{"compound": "V2O5", "space_group": "P21/c", "system": "sheet, 2 layers", "method": "DFT (LDA)", "VBM depth below vacuum [eV]": 9.0}
{"compound": "(1 1 0) SrSn2Te3 surface", "space_group": "Pmc21, orthorhombic", "system": "8.0 Å film", "method": "DFT-r2SCAN", "VBM depth below vacuum [eV]": 4.6}
{"compound": "(0 1 0) ordered Ge0.75Si0.25 surface", "space_group": "Pmc21, orthorhombic", "system": "20.6 Å film, hydrogen-capped", "method": "DFT-HSE06", "VBM depth below vacuum [eV]": 4.5}
{"compound": "(1 0 0) GaAlBAs3 surface", "space_group": "Imm2, orthorhombic", "system": "7.5 Å film", "method": "HISS", "VBM depth below vacuum [eV]": 5.4}
{"compound": "Pb2FeBiO6", "space_group": "C2/m", "system": "(010) surface, 11.3 Å film", "method": "DFT-HSE06", "remark": "not the ground state", "VBM depth below vacuum [eV]": 6.2}
{"compound": "zirconium(IV) sulfide", "system": "Se on the S site in a sheet, 2.08% Se", "method": "DFT (LDA)", "VBM depth below vacuum [eV]": 6.5}
{"compound": "(1 0 0) Cs2CuAuI6 surface", "space_group": "I4/mmm, tetragonal", "system": "12.1 Å film", "method": "r2SCAN+D4", "VBM depth below vacuum [eV]": 5.8}
{"compound": "(1 0 0) ordered Cd0.5Hg0.5S0.5Se0.5 surface", "space_group": "Pmn21, orthorhombic", "system": "10.6 Å film", "method": "DFT (LDA)", "VBM depth below vacuum [eV]": 5.9}